{"formula": "zirconium manganese silicide (Zr3Mn8Si)", "sg": "P3m1", "case": "uniaxial strain ∥ [0001]: +2.4%, transverse dimensions constant", "xc": "PBEsol", "remark": "doubtful", "magnetic moment per atom [μB per atom]": 0.0}
{"formula": "ordered SnSe0.75S0.25", "sg": "Pm-3m", "case": "+3.6% isotropic strain within the (111) plane", "xc": "PBE", "average in-plane stress (σ_xx + σ_yy)/2 (tensile > 0) [GPa]": 2.431}
{"formula": "ordered Ga0.5Al0.5N", "sg": "P3m1", "case": "+0.5% isotropic strain within the (10-10) plane", "xc": "HSE06@PBE", "calculated E_g (direct) [eV]": 3.829}
{"formula": "ordered Mg0.5Cd0.5Te", "sg": "P-4m2", "xc": "WC", "calculated E_g [eV]": 1.3}
{"formula": "ordered Hf0.5Zr0.5C", "sg": "R-3m", "xc": "PBEsol", "V/N [Å³/atom]": 12}
{"formula": "BaAl2TiO6", "sg": "P4/mmm", "xc": "PBEsol", "E_form [eV per atom]": -2.7}
{"formula": "ordered In0.5Al0.5SnO3", "sg": "R3", "case": "-1% isotropic strain within the (0001) plane", "xc": "PBEsol", "V/N [Å³/atom]": 12}
{"formula": "tetragonal zirconia", "case": "+1% uniaxial deformation along [110]", "xc": "PBEsol", "static ε_r": 56, "experimental value": "unstrained ZrO2 (tetragonal, P42/nmc): static permittivity = 26 (ceramic, 298 K, at 100 kHz)"}
{"formula": "gallium telluride", "case": "nanosheet, uniaxial strain of +3% in the sheet plane, transverse to the shortest primitive vector", "xc": "PBEsol+D3(BJ)", "remark": "without LO-TO splitting", "highest Γ-point phonon frequency [cm^-1]": 298}
{"formula": "PbSnHfTiO6", "sg": "F-43m", "xc": "SevenNet-0 (machine-learned potential)", "E_form [eV per atom]": -2.4}
{"formula": "yttrium aluminum oxide (Y3AlO6)", "sg": "R3", "xc": "SevenNet-l3i5+D3(BJ) (machine-learned potential)", "B_0 [GPa]": 145}
{"formula": "cubic perovskite barium zirconate", "case": "uniaxial strain ∥ [111]: +2.4%, transverse dimensions constant", "xc": "LDA", "conduction-band effective mass [m0]": 0.48}